1. Se in 3 µm of silicon, doped to 1.5e14 cm⁻³: VASP (PBE, full mesh) depth of the last level below the conduction band edge 0.433 eV, log₁₀ of the current density under dark conditions -16.4 A/cm²